formula & space group & functional & remark & top optical phonon [cm⁻¹] \\
\hline
Y3Ru2Ni & P4/mmm & r²SCAN & without LO-TO splitting & 221 \\